Calculated properties

MS-B86bl run on Co2AgNi5 (P2), +1.5% biaxial strain in the (001) plane finished: density of states within about 0.2 eV of the Fermi level = 0.831 states/eV per atom, spin polarisation near the Fermi level = -64.13 %, largest spin moment on one atom = 1.937 μB
TM run on Co8Ni (I4/mmm) finished: density of states within about 0.2 eV of the Fermi level = 1.097 states/eV per atom, spin polarisation near the Fermi level = -73.05 %, largest spin moment on one atom = 1.755 μB